{"compound": "orthorhombic As3 Ga2 In4 Sb3", "space_group": "No. 38", "system": "+4.5% shear strain between [100] and [010]", "method": "PBEsol", "mean distance to the closest neighbouring atom [Å]": 2.740, "shortest Ga–neighbor distance in the first coordination shell [Å]": 2.601, "distance from Ga to its farthest first-shell neighbor [Å]": 2.929}